compound & symmetry & case & theory & remark & highest zone-center phonon frequency [cm⁻¹] \\
\hline
ordered W₀.₅Mo₀.₅O₂ & Cm & at 1.5 GPa & PBE+D3(BJ) & without LO-TO splitting & 716 \\
YSc2N3 & P-3m1 & +1.6% uniaxial strain along [1-100] & PET-OMAD-S+D3(BJ) (machine-learned potential) & without LO-TO splitting & 642 \\
Sr₂VSbO₆ & P4/mmm & - & PET-OMat-S (machine-learned potential) & without LO-TO splitting & 721 \\
ordered Cd₀.₅Zn₀.₅Se & R3m & - & vdW-DF-cx & without LO-TO splitting & 223 \\
ordered Hf₀.₅Zr₀.₅O₂ & I-4m2 & +4.5% shear strain between [110] and [001] & r2SCAN+D3(BJ)-ATM & without LO-TO splitting & 640 \\
CaGa₂ & P6₃/mmc & +1% biaxial strain in the (0001) plane & r2SCAN & without LO-TO splitting & 239 \\
MgPb & Pmma & +3% biaxial strain in the (001) plane, other dimensions held & EAM (force field) & doubtful: it relaxed to a cell whose proportions differ from the given one's by over 8%; without LO-TO splitting & 165 \\
TaC & Fm-3m & on the lattice of VC & MACE-MPA-0 (machine-learned potential) & without LO-TO splitting & 744 \\